With HISS, we obtain for neutral antisite titanium on the cobalt sublattice (next to 8 Co and 4 Ti) in TiMoCo6 (P4/mmm) (periodic cell with 32 atoms) a density of states N(E) averaged over approximately EF ± 0.4 eV of 0.295 states/eV per atom.
With HSE, we obtain for a neutral Ag-on-Pd antisite in Pd2AgZn (P4/mmm) (32-atom cell) a density of states N(E) averaged over approximately EF ± 0.4 eV of 0.202 states/eV per atom.
Calculations on the (110) surface of SrTcO3 (C2/m) (10.4 Å film) with HSE yield a surface energy γ of 0.80 J m-2.
With HSE12s, we obtain for the (001) surface of Ba8AuIn2 (C2/m) (7.6 Å film) a density of states N(E) averaged over approximately EF ± 0.2 eV of 1.020 states/eV per atom.
With HISS, we obtain for a neutral tantalum vacancy defect in TaNbNi (Fmmm) (periodic cell with 36 atoms) a density of states N(E) averaged over approximately EF ± 0.4 eV of 0.674 states/eV per atom.
With MACE-MPA-0 (machine-learned potential), we obtain for Te substituting for P in AsP (R-3m) (1 in 26) (remark: doubtful: it includes the strain energy of another functional's geometry) an energy of substitution of 0.49 eV.
Calculations on a neutral boron vacancy defect in Mg2ZnBN3 (P63/mmc) (vs. pure elements, 42 atoms/cell) with MACE-MPA-0 (machine-learned potential) yield a formation enthalpy of 4.86 eV.
Calculations on a (10-11) film of MgPd6Ga8 (about 12 Å thick (on the ordered crystal's own axes), with Sn for the outermost Ga) with GGA-PBEsol yield an average nearest-neighbor distance of 2.506 Å, a thickness excluding van der Waals radii of 11.31 Å and a substituent–host nearest-neighbor distance in the film of 2.657 Å.
Calculations on neutral antisite phosphorus on the antimony sublattice in In5P3Sb2 (C2) (periodic cell with 40 atoms) with HSE yield a calculated largest energy gap near the Fermi level of 0.799 eV and a calculated occupied-unoccupied gap of 0.799 eV.
Calculations on a scandium substitutional on hafnium in Hf2Si (dihafnium silicide) (I4/mcm) (1 out of 16) with r2SCAN+D3(BJ)+SOC yield a density of states N(E) averaged over approximately EF ± 0.4 eV of 0.472 states/eV per atom.
Calculations on a (110)-oriented surface of GaAl4N5 (I4/m) (slab thickness = 18.3 Å) with vdW-DF3-opt2 yield an electron affinity (EA) of 2.90 eV.
Calculations on a (110)-oriented surface of BaPdTe (I41md) (slab thickness = 11.4 Å) with PET-OMat-S (machine-learned potential) yield a surface energy γ of 0.45 J m-2.
Calculations on InTe (indium monotelluride) (I4/mcm) with WC yield a calculated occupied-unoccupied gap of 0.000 eV.
With r2SCAN+SOC, we obtain for the neutral gallium self-interstitial in Mg3Y3Au2Ga (P-62m) (periodic cell with 27 atoms) a density of states N(E) averaged over approximately EF ± 0.4 eV of 0.513 states/eV per atom.
Calculations on neutral antisite zinc on the zirconium sublattice in Zr2Zn3Al3 (Pmmm) (vs. pure elements, 32 atoms/cell) with PET-OMAD-S (machine-learned potential) yield a formation enthalpy of 2.72 eV.
With HSE, we obtain for In substituting for Ti in Ti3Pt (Pm-3n) (1 in 24) a density of states N(E) averaged over approximately EF ± 0.4 eV of 0.753 states/eV per atom.